- C5H11Cl2NO2PtS (P1): r²SCAN+rVV10 shifted to the HSE06 gap direct absorption onset at α = 10 μm⁻¹ 5.62 eV
- monoclinic Fe₂RuI₈ (#12): r²SCAN+U+rVV10 shifted to the HSE06 gap direct absorption onset at α = 10 μm⁻¹ 1.91 eV, direct optical absorption coefficient α at λ = 589 nm 6.5 per μm
- monoclinic CuNbO₃ (#12): r²SCAN shifted to the HSE06 gap direct absorption onset at α = 10 μm⁻¹ 2.88 eV
- rhombohedral RbAtBr₂ (#166): r²SCAN+rVV10 shifted to the HSE06 gap direct absorption onset at α = 10 μm⁻¹ 4.39 eV
- orthorhombic PrO(NO₃) (#39): r²SCAN+rVV10 shifted to the HSE06 gap (remark: 4f levels left out) direct absorption onset at α = 10 μm⁻¹ 6.09 eV
- triclinic Cs₃Pu₂Cl₈ (#2): r²SCAN+rVV10 shifted to the HSE06 gap direct absorption onset at α = 10 μm⁻¹ 0.66 eV, photovoltaic efficiency limit of a 0.5 μm film from direct optical transitions 8.5 %
- MnPuCl6 (C2/m): r²SCAN+U+rVV10 shifted to the HSE06 gap direct absorption onset at α = 10 μm⁻¹ 2.72 eV, direct optical absorption coefficient α at λ = 589 nm 8.5 per μm
- hexagonal SrGaSbO (#186): r²SCAN shifted to the HSE06 gap direct absorption onset at α = 10 μm⁻¹ 2.76 eV
- CaRu(BO3)2 (R-3): r²SCAN shifted to the HSE06 gap direct absorption onset at α = 10 μm⁻¹ 3.59 eV
- monoclinic C₅H₅N₅O₅ (#15): r²SCAN+rVV10 shifted to the HSE06 gap direct absorption onset at α = 10 μm⁻¹ 3.27 eV
- tetragonal Li₂BaAs₂ (#139): r²SCAN shifted to the HSE06 gap direct absorption onset at α = 10 μm⁻¹ 1.86 eV
- rhombohedral K₃Y₃TcO₈ (#166): r²SCAN shifted to the HSE06 gap direct absorption onset at α = 10 μm⁻¹ 5.44 eV